Computed values

Formula; Case; Functional; Remark; Result
bond scission of adsorbed MoO(C6H6) that gives Mo(C6H6)* and O* on molybdenum (321); -; RPBE//rev-vdW-DF2; this method puts whole depositions too far uphill; ΔE_r (each adsorbed species calculated separately) 0.27 eV
bare ruthenium(0001); "reaction [C4H9N]H* + HfCl4 → [C4H9N]HfCl3* + HCl at a full inhibitor layer of butylamine (bound by BuNH2 → C4H10N* + ½ H2; 2.5 per nm²), A = 1.57 nm² per cell"; r²SCAN+rVV10; "not checked against measurements; the separated products may be too high"; E(separated products) − E(separated reactants) 1.38 eV
bare tungsten(110); reaction Ru(EtCp)2 → Ru(EtCp)* + EtCp* (Ru(EtCp)2 = bis(ethylcyclopentadienyl)ruthenium), A = 1.13 nm² per cell; r²SCAN+rVV10; not checked against measurements; energy change of reaction from isolated reactants to adsorbed products -4.26 eV
amorphous SiO2 with 4.1 OH per nm²; "reaction O-H* + Mo(PhEt)2 → O-Mo(PhEt)(PhEt·H)* (Mo(PhEt)2 = bis(ethylbenzene)molybdenum) at a full inhibitor layer of (dimethylamino)trimethylsilane (bound by SiMe3(NMe2) + H* → SiC3H9* + C2H7N; 2.8 per nm²), 1.45 nm² cell"; optB88-vdW//r²SCAN+rVV10; "not checked against measurements; a spectator ligand has slipped on or left its metal; one patch of a glass that a learned potential made; the slab has a lower form"; energy change of reaction from isolated reactants to adsorbed products 2.13 eV